DFT results

Crystal, Symmetry, Case, Functional, Remark, Result
NiRhNb, Amm2, "(010) surface, film thickness 7.2 Å", DFT (r2SCAN), -, electronic DOS in a window of about ±0.2 eV centered on the Fermi energy 0.910 states/eV per atom
Ca2Mg3La, P4/mmm, -, MS-PBEl, -, electronic DOS in a window of about ±0.2 eV centered on the Fermi energy 0.951 states/eV per atom
OsKOCl4, C2/m, "atomically thin sheet, 2-layer", vdW-DF2, -, electronic DOS in a window of about ±0.2 eV centered on the Fermi energy 1.018 states/eV per atom
NiAgIn2, Imm2, "(010) surface, 10.8 Å film", optB86b-vdW, doubtful: the cell's symmetry or starting geometry may have kept it from a lower structure, electronic DOS in a window of about ±0.2 eV centered on the Fermi energy 0.457 states/eV per atom
AgRhTe4, P2/m, "(100) surface, film thickness 10.2 Å", DFT (PBEsol), -, electronic DOS in a window of about ±0.2 eV centered on the Fermi energy 0.446 states/eV per atom
Sc3Se2S, Immm, "(100) surface, film thickness 5.6 Å", N12, -, electronic DOS in a window of about ±0.2 eV centered on the Fermi energy 0.581 states/eV per atom
MoNb2Te6, C2/m, "atomically thin sheet, 1 layer thick", HSE06+D3(BJ), -, electronic DOS in a window of about ±0.2 eV centered on the Fermi energy 0.182 states/eV per atom
InNbS2, -, "(11-20)-oriented slab, ≈8 Å thick, Nb → Sb substitution at the outermost Nb sites", DFT (r2SCAN), -, electronic DOS in a window of about ±0.2 eV centered on the Fermi energy 0.099 states/eV per atom
CuPt3, R-3m, -, hybrid DFT (HSE06), -, electronic DOS in a window of about ±0.2 eV centered on the Fermi energy 0.745 states/eV per atom; ⟨vF⟩ 5.914 10⁵ m/s
Al3Pd2Nb, P4/mmm, -, MS-PBEl, -, electronic DOS in a window of about ±0.2 eV centered on the Fermi energy 0.322 states/eV per atom
güggenite (Cu2MgO3), -, "(010) surface, film thickness 4.7 Å", DFT (PBEsol), -, electronic DOS in a window of about ±0.2 eV centered on the Fermi energy 0.971 states/eV per atom
SnIn, Pmmn, -, r²SCAN+SOC, doubtful: it relaxed to a cell whose proportions differ from the given one's by over 8%, electronic DOS in a window of about ±0.2 eV centered on the Fermi energy 0.475 states/eV per atom; ⟨vF⟩ 10.47 10⁵ m/s
Ru2Y3Ge4, C2/m, "(010) surface, film thickness 6.4 Å", hybrid DFT (HSE06), "doubtful: the k-mesh, or the interpolation on it, may be too coarse", electronic DOS in a window of about ±0.2 eV centered on the Fermi energy 0.398 states/eV per atom
W3V3N4, P4mm, -, DFT (r2SCAN), -, electronic DOS in a window of about ±0.2 eV centered on the Fermi energy 0.435 states/eV per atom
Ir3Nb2Mg, P4/mmm, "(110) surface, film thickness 8.2 Å", r²SCAN+SOC, doubtful, electronic DOS in a window of about ±0.2 eV centered on the Fermi energy 0.626 states/eV per atom
RuSr3C4, C2/m, "(010) surface, film thickness 9.4 Å", hybrid DFT (HSE06), -, electronic DOS in a window of about ±0.2 eV centered on the Fermi energy 0.293 states/eV per atom
InPdHf, P-62m, "(10-10) surface, film thickness 13.1 Å", r²SCAN+SOC, -, electronic DOS in a window of about ±0.2 eV centered on the Fermi energy 0.604 states/eV per atom
YPd2Si, P63/mmc, "(10-10) surface, 7.3 Å film", DFT (PBEsol), -, electronic DOS in a window of about ±0.2 eV centered on the Fermi energy 0.750 states/eV per atom
RhW, -, "(110)-oriented slab, roughly 8 Å in thickness, a {100} face of the cubic parent, outermost rhodium substituted with nickel", DFT (r2SCAN), -, electronic DOS in a window of about ±0.2 eV centered on the Fermi energy 0.665 states/eV per atom
orthorhombic CoMnGe, -, "(010) surface, film thickness 5.6 Å", DFT (r2SCAN), doubtful, electronic DOS in a window of about ±0.2 eV centered on the Fermi energy 0.494 states/eV per atom; spin polarization ratio near the Fermi energy 2.54 %
MoTaO4, Cmmm, -, hybrid DFT (HSE06), -, electronic DOS in a window of about ±0.2 eV centered on the Fermi energy 0.434 states/eV per atom
Au2Al, -, "(110) film, about 8 Å thick, with Mg for the outermost Al", DFT (r2SCAN), doubtful, electronic DOS in a window of about ±0.2 eV centered on the Fermi energy 0.262 states/eV per atom
Ru5AuGa6, Immm, "(001) surface, 12.7 Å film", hybrid DFT (HSE06), -, electronic DOS in a window of about ±0.2 eV centered on the Fermi energy 0.315 states/eV per atom
SrPd4Si4, I4/m, "(101) surface, 8.0 Å film", optB86b-vdW, -, electronic DOS in a window of about ±0.2 eV centered on the Fermi energy 0.385 states/eV per atom